Simulation summary

Ru3Rh (space group Amm2) was studied in r²SCAN, where its net spin moment equals 0.0 μB per atom.